Calculated properties

| formula | space group | method | remark | adsorption energy of HCOO calculated with the r²SCAN functional [eV] |
|---|---|---|---|---|
| hexagonal hafnium nickel silicide Hf$_2$Ni$_3$Si | P6$_3$/mmc, hexagonal | DFT-r2SCAN | −4.42 eV and −4.19 eV on other faces | -3.76 |